First-principles data

crystal & space group & case & method & computed band gap [eV] & observed \\
\hline
Pt$_3$Pb & #221 & same cell size and shape as Pt$_3$Al & HSE06 hybrid DFT & 0.00 & - \\
L12 CrPt$_3$ & - & (001) plane strained biaxially by +1.5% & HSE06 hybrid DFT & 0.00 & - \\
KNaTeBr$_6$ & #149 & +1% strain along the [11-20] axis, no transverse cell relaxation & HSE06 hybrid DFT & 3.30 & - \\
YAgAu$_2$ & #123 & same cell size and shape as YRhAu$_2$ & HSE06 hybrid DFT & 0.00 & - \\
CdBe$_2$STe$_2$ & #21 & - & r2SCAN meta-GGA & 0.60 & - \\
Al$_2$GeSe & #122 & (001) plane strained biaxially by +2% & DFT (PBEsol) & 1.16 & - \\
Ti$_2$HgCl$_4$ & #12 & at 1.5 gigapascals & r2SCAN+D3(BJ) & 0.25 & - \\
silicon carbide & #58 & at 9 gigapascals & GFN1-xTB (tight binding) & 0.77 & SiC (phase not stated) at ambient pressure: band gap 2.86 eV (single crystal, 300 K, optical absorption) \\
Hf2TaInC & P4/mmm & - & DFT (PBEsol) & 0.00 & - \\
WSe2 & P42/mnm & - & HSE06 hybrid DFT & 0.00 & WSe2 (P63/mmc): band gap 1.2 eV (n-type) \\
ScIn$_2$AlN$_4$ & #166 & - & r2SCAN meta-GGA & 2.19 & - \\
HfSnS$_2$Se$_2$ & #8 & - & rVV10 & 0.00 & - \\